First-principles data

| compound | space group | case | theory | remark | result |
|---|---|---|---|---|---|
| rutile titania | P4_2/mnm | Ga substituting for Ti (Ga_Ti), charge -1, atom: Ti with 6 O at 1.90 to 2.05 Å, 3.5 Å from the defect | r²SCAN ΔSCF | such values missed their lab check, which had only other elements | Ti 2p core-level shift relative to the perfect crystal -0.05 eV; initial-state term of ΔEB(Ti 2p) (defective minus perfect crystal) -0.09 eV; final-state term of the Ti 2p CLS (referenced to the defect-free bulk) 0.04 eV |
| TiN(111)/o-Hf0.5Zr0.5O2/TiN(111) capacitor with 5.6 excess O atoms/nm² | - | Ti atom (bonded to 1 H at 1.74 Å and 5 N at 2.14 to 2.20 Å; bonded to the added H; 2.3 Å into the electrode from the electrode's outer plane that the polarization points towards) at interstitial H (2.6 Å into the electrode from the electrode's outer plane that the polarization points towards) in a stack | LAK ΔSCF on r²SCAN geometries | atoms' shifts narrowly missed their lab check; one small model of the interface; the oxide has a head-to-head domain wall | Ti 2p core-level shift (CLS) referenced to the same atom in the defect-free cell -0.05 eV |